Calculated properties

Calculations on Cd14GeSe16 (Cm) with r²SCAN+rVV10 yield a theoretical density of 5.55 g cm⁻³, a decomposition energy ΔE_d (compound minus competing phases) of 36 meV/atom and a cohesion energy of 2.78 eV/atom.

Calculations on GaSiSe (R-3m) with hybrid DFT (HSE06) yield a calculated direct gap E_g^dir of 1.56 eV.

With a search for surface states (r²SCAN), we obtain for Dy4Sn3O12 (P-1) (remark: 4f levels left out) a calculated total extent of surface states into the band gap of 0.46 eV, a calculated energy by which filled surface states extend into the bandgap of 0.46 eV and a calculated extent of unoccupied surface states into the band gap of 0.00 eV.

With DFT (r2SCAN), we obtain for Mg2NBr (Pna2_1) a net magnetization of 0.00 μ_B/atom.

With DFT-PBEsol, we obtain for Re3Al2Si4 (C2/m) a net magnetization of 0.00 μ_B/atom.

With DFT (r2SCAN), we obtain for the (100) facet of LuScTi4Ni8Pd10 (P4mm) (ISPIN = 1) a specific surface energy of 2.05 J m⁻².

With DFT (r2SCAN), we obtain for the (0001) facet of Sc2CO (R-3m) a specific surface energy of 2.05 J m⁻².

With DFT (r2SCAN), we obtain for the (110) surface of ZnO (Cmmm) (remark: may be polar) a specific surface energy of 0.75 J m⁻².

Calculations on Hf3N4 (P-1) with DFT-PBEsol yield a formation energy of -1.66 eV/atom.

Calculations on the (310) facet of ZrAl2 (Cmmm) with DFT (r2SCAN) yield a work function φ of 4.11 eV.

With DFT (r2SCAN), we obtain for MgAl4As4Te (P2_1) an average volume per atom of 24.7 Å^3/atom.

With DFT-PBEsol, we obtain for Nb12Si11B (Amm2) a calculated E_g of 0.00 eV.

Calculations on ScIn2W4N6 (R-3m) with r²SCAN+rVV10 (remark: the magnetic order is undecided) yield a net magnetization of 0.04 μ_B/atom.

Calculations on GdPaO4 (P4/mmm) with DFT (r2SCAN) yield a decomposition energy ΔE_d (compound minus competing phases) of 8 meV/atom.

With DFT (r2SCAN), we obtain for TlZr2AsS2 (R-3m) a theoretical density of 5.87 g cm⁻³, a cohesion energy of 5.00 eV/atom and a DOS(E_F) of 0.533 per eV per atom.

Calculations on Ca7LaW7SbO32 (P-4) with DFT (r2SCAN) yield a formation energy of -2.82 eV/atom.